{"compound": "aqueous [AsO(C2H3O2)2(OH)2]⁻", "system": "trigonal bipyramidal, singlet, ligand bound by 2 carboxyl O; ligand, in any protonation state: acetate", "method": "B3LYP-D4/C-PCM with no outer waters", "As–O coordination distance for the bound carboxyl group [Å]": 1.993, "bond distance between arsenic and the oxo oxygen [Å]": 1.652, "bond distance between arsenic and the hydroxyl oxygen [Å]": 1.751}